Calculated properties

formula	system	functional	remark	intrinsic E_c from the steepest slope of the path (forward) [MV/cm]	intrinsic coercive field from the maximum slope of the switching path, backward [MV/cm]
wurtzite Ga₀.₇₅Sc₀.₂₅N containing 4.17 at.% lanthanum relative to total cations	zero stress, single Ga₃₄Sc₁₂La₂N₄₈ SQS, homogeneous polarization switching via the nonpolar h-BN-like phase	r²SCAN	the same calculation in r2SCAN+rVV10 missed its lab check; real films switch at far lower fields	25.7	25.7
Pca2₁ ZrO₂ with 6.25% Ni on cation sites, compensated by vacancies on 3.12% of O sites	unstressed, a single quasi-random Zr₃₀Ni₂O₆₂ supercell, uniform P reversal in which polar and spacer layers trade places	PBEsol	the same calculation in r2SCAN+rVV10 missed its lab check; real films switch at far lower fields	5.4	4.1
polar orthorhombic (Pca21) ZrO2 with Al on 6.25% of the cation sites and compensating vacancies on 1.56% of the O sites	(001) film at -3% biaxial strain, one quasi-random Zr30Al2O63 cell, uniform polarization reversal with oxygen crossing the cation planes, through Pbcm	r²SCAN+rVV10	this method missed its lab check; real films switch at far lower fields	14.5	10.4
polar orthorhombic (Pca21) ZrO₂	(111)-oriented layer strained biaxially by -1%, whole-crystal polarization flip in which oxygen goes through the planes of metal atoms, by way of Pbcm	r²SCAN+rVV10	this method missed its lab check; real films switch at far lower fields	13.4	13.4